Sc8RhZn2 (space group C2/m, monoclinic); DFT-r2SCAN; stiffness coefficient c11: 113 GPa; stiffness coefficient c12: 50.7 GPa; stiffness coefficient c13: 58.6 GPa; stiffness coefficient c22: 111 GPa; stiffness coefficient c23: 51.0 GPa; stiffness coefficient c33: 114 GPa
Cu4IBr2Cl (space group I-42m); DFT-r2SCAN; CBM effective mass: 0.22 m_e